Pb2HfZrO6 (space group P4/mmm), lattice fixed to that of Pb2HfTiO6; DFT-PBE; conduction-band effective mass: 0.25 m0
brannerite CdV2O6, (010) in-plane biaxial strain of +3%, no out-of-plane cell relaxation; DFT-PBEsol; conduction-band effective mass: 1.81 m0
La2ScAlO6 (space group P4/mmm); vdW-DF; conduction-band effective mass: 0.70 m0
Al5As3Sb2 (space group R3m); DFT-PBEsol; conduction-band effective mass: 0.10 m0
Sr2Ca2As2O (space group Cmm2), -1% biaxial strain in the (100) plane; rev-vdW-DF2; conduction-band effective mass: 0.26 m0
RbO4Cl (space group F-43m), +2.4% (001) biaxial strain; DFT-PBE; conduction-band effective mass: 0.59 m0
perovskite SrSnO3 (space group Pnma); DFT-r2SCAN; conduction-band effective mass: 0.36 m0
Y2Sc2InN5 (space group R3m), -2.25% uniaxial strain parallel to [0001]; DFT-PBEsol; conduction-band effective mass: 0.34 m0